Simulation summary

We ran PBE+D3(BJ) on Al4N3P in P3m1, trigonal (remark: doubtful) and found that its mean density of states in a window of roughly ±0.4 eV centred on EF is 0.375 states/eV per atom.
We ran PBE on Fe6Co5Ni in Pmmm, orthorhombic (sheared by +4.5% between the [010] and [100] axes) and found that its mean density of states in a window of roughly ±0.4 eV centred on EF is 0.854 states/eV per atom, its spin polarization ratio near the Fermi energy is -61.85 % and its largest on-site spin moment is 2.744 Bohr magnetons.